a single Cu adatom at a close-packed step, with Ta in every second site of its edge, of Cu(100) by DFT-PBEsol (remark: the added element's arrangement is assumed) → d(Cu)_min at the bottom of the step 2.38 Å, Bader charge at the step's foot -0.02 e, absolute Hirshfeld spin magnetic moment at the base of the step 0.00 μ_B
a single Ru adatom on one layer of pseudomorphic Cu on Ir(111) by r²SCAN+rVV10 (remark: the adatom is metastable, as it's lower once it enters or rearranges the surface; it's partly embedded in the top layer; the added element's arrangement is assumed) → nearest-neighbour distance to Cu at the preferred adsorption site 2.30 Å, adsorption height at the most stable site, measured from the clean surface's topmost atom 0.23 Å, Bader charge in the most favourable adsorption site 0.03 e, absolute Hirshfeld spin moment of the adatom at its most stable site 0.95 μ_B
Mo on Co(0001)-supported pseudomorphic bilayer Cu (one adatom) by RPBE (remark: the added element's arrangement is assumed) → nearest-neighbour distance to Cu at the saddle point for the most facile hop 2.58 Å, height above the topmost atom of the clean surface at the saddle point of the lowest-barrier hop 2.08 Å, Bader charge at the saddle point for the most favorable hop 0.39 e, magnitude of the Hirshfeld atomic spin population N↑ − N↓ of the adatom at the easiest hop's saddle point 3.99 μ_B